Computed values

* Ga<sub>2</sub>BaSe<sub>4</sub> [Cccm, orthorhombic]: r2SCAN energy of formation -1.28 eV/atom
* InCd<sub>2</sub>Dy [P4/mmm, tetragonal]: r2SCAN (remark: 4f levels left out) computed band gap 0.00 eV